Task: estimate the evGW0@r2SCAN result for Ag₂ZnGeSe₄ (Pmn2₁, #31).
Answer: calculated bandgap energy 1.01 eV

Task: estimate the DFT (PBEsol) result for SrCaAg₂AsP (P3̄m1, #164).
Answer: calculated bandgap energy 0.00 eV

Q: What does r2SCANh give for EuFCl (P4/nmm) (+2% uniaxial strain along [001], other dimensions held)?
A: The calculated bandgap energy is 1.87 eV.

Q: What does GW (G0W0@PBEsol) give for Ag₆Si₂O₇ (silver pyrosilicate) (P2/c, #13) (remark: doubtful: the cell may not be fully relaxed)?
A: The calculated bandgap energy is 1.06 eV.

Task: estimate the PBEsol+D3 result for Rb4Al5In (Imm2) (+1% biaxial strain in the (001) plane).
Answer: calculated bandgap energy 0.00 eV

Q: What does r2SCAN meta-GGA give for Hf₂NbAl intermetallic (Cmcm, #63) (-3% strain along [001], no Poisson relaxation)?
A: The calculated bandgap energy is 0.00 eV.

Task: estimate the HSE06 hybrid DFT result for Na₃GaI₄ (sodium gallium iodide) (I4/mmm, #139) (uniaxially strained by +3% along [110]).
Answer: calculated bandgap energy 2.75 eV

Task: estimate the HSE06 hybrid DFT result for Hg2SeTe (P-4m2) (P-4m2 order with 33% unlike pairs).
Answer: calculated bandgap energy 0.00 eV

Task: estimate the r2SCAN+rVV10 result for C12H28NiP2Se4 (P21/c) (at 6 GPa).
Answer: calculated bandgap energy 1.34 eV

Q: What does DFT-LDA give for GaAlPAs (Pmm2, #25) ((100) in-plane biaxial strain of +2.25%)?
A: The calculated bandgap energy is 0.85 eV.

Q: What does LDA (VWN) give for VS₂H (R3m, #160) (uniaxially strained by +3% along [11̄00])?
A: The calculated bandgap energy is 0.87 eV.

Task: estimate the HSE06 hybrid DFT result for Cr₂OSBr₂ (Pmmn, #59) (at 1 gigapascals).
Answer: calculated bandgap energy 2.13 eV

Q: What does revTPSS give for LiHf₂Cl₆ (lithium hafnium chloride) (P3̄1m, #162) (at 1.5 gigapascals)?
A: The calculated bandgap energy is 0.00 eV.

Task: estimate the TM result for Ta2TiMoSi4 (Pmm2) (+1% uniaxial strain along [010]).
Answer: calculated bandgap energy 0.00 eV

Task: estimate the HSE03 result for a sheet of ZrSiTe (+2% uniaxial strain along a shortest lattice vector).
Answer: calculated bandgap energy 0.00 eV

Task: estimate the DFT (PBEsol) result for HfTaO₄ (hafnium tantalum oxide) (P4̄2₁m, #113).
Answer: calculated bandgap energy 0.00 eV

Task: estimate the HSE06 hybrid DFT result for MAX-phase V₂GaC ((101̄0) in-plane biaxial strain of -1.2%).
Answer: calculated bandgap energy 0.00 eV

Task: estimate the r2SCAN meta-GGA result for V₅Ge₃ (vanadium germanide) (P6₃/mcm, #193) ((0001) in-plane biaxial strain of -3%).
Answer: calculated bandgap energy 0.00 eV
Experiment gives unstrained V5Ge3 (I4/mcm) a band gap of 0 eV (metallic, no gap).

Q: What does DFT (PBEsol) give for Co₂HfSi₂ (cobalt hafnium silicide) (I4/mmm, #139) (uniaxially strained by +3% along [110])?
A: The calculated bandgap energy is 0.00 eV.

Q: What does GFN1-xTB (tight binding) give for Ti₃S₃Se₂Te (P3m1, #156) (remark: doubtful: it relaxed to a cell whose proportions differ from the given one's by over 8%)?
A: The calculated bandgap energy is 0.00 eV.

Task: estimate the DFT-LDA result for Hg₂PbS₃ (mercury lead sulfide) (P3̄m1, #164).
Answer: calculated bandgap energy 0.00 eV

Q: What does revM11 give for Cu₂HgSiSeS₂Te (Cm, #8) (uniaxially strained by +2% along [001])?
A: The calculated bandgap energy is 5.73 eV.

Q: What does HSE06 hybrid DFT give for double perovskite Ba₂ZnMoO₆?
A: The calculated bandgap energy is 3.74 eV.

Task: estimate the r2SCAN+SOC result for CaLu₂O₄ (calcium lutetium oxide) (Fd3̄m, #227).
Answer: calculated bandgap energy 4.04 eV

Task: estimate the DFT-LDA result for C₂₀H₈Cl₄N₂ (P2₁/c, #14) (at 2 gigapascals).
Answer: calculated bandgap energy 0.28 eV

Task: estimate the rev-vdW-DF2 result for ZnSnSCl₂ (Cmcm, #63) (+1.6% strain along [001], no Poisson relaxation).
Answer: calculated bandgap energy 2.07 eV

Task: estimate the M05-2X result for RhSnTe (P21/c).
Answer: calculated bandgap energy 2.71 eV

Q: What does HSE06 hybrid DFT give for CsTlLi₂Br₄ (cesium thallium lithium bromide) (I4̄2m, #121)?
A: The calculated bandgap energy is 4.54 eV.

Q: What does vdW-DF-cx give for BaLaPd₂P₂ (barium lanthanum palladium phosphide) (P3̄m1, #164) ((0001) in-plane biaxial strain of -2.4%)?
A: The calculated bandgap energy is 0.00 eV.

Task: estimate the DD-PBE0 result for AgAlGeO₄ (I4̄, #82) ((001) in-plane biaxial strain of -1.2%).
Answer: calculated bandgap energy 3.20 eV

Q: What does HSEsol give for TiNiAl₆ intermetallic (C2, #5)?
A: The calculated bandgap energy is 0.00 eV.

Task: estimate the rVV10 result for C₂H₆Zn (P2₁/c, #14) (at 3 gigapascals).
Answer: calculated bandgap energy 3.95 eV